CuInTiTe3 (P21/m), (100) surface | r2SCAN | workfunction 4.02 eV